| crystal | symmetry | method | computed bandgap [eV] |
|---|---|---|---|
| Rb2MgO2 | Ibam, No. 72 | HSE06 hybrid DFT | 4.11 |
| Cs3Au3Sb2 | R-3m, No. 166 | HSEsol | 1.66 |
| GaMo4Se8 | Imm2, No. 44 | DFT (PBE) | 0.10 |
| LiMnTiI6 | R3, No. 146 | r2SCAN+U+rVV10 | 1.39 |
| CsBa3SnCl3 | Pm-3m, No. 221 | HSEsol | 0.00 |
| YAgSe2 | P212121, No. 19 | r2SCAN meta-GGA | 1.57 |
| ordered Na0.5Li0.5RuO3 | R-3, No. 148 | r2SCAN meta-GGA | 0.35 |
| AcF3 | P63/mmc, No. 194 | DD-r2SCANH with spin-orbit coupling | 11.53 |
| RbNaSe | P63/mmc | HSE06 hybrid DFT | 2.78 |
| NiMnCrO4 | C2/c, No. 15 | r2SCAN+U | 0.83 |
| C4Cl6 | C2, No. 5 | r2SCAN+rVV10 | 3.51 |
| ScOBr | Pmmn | HSE06 hybrid DFT | 4.79 |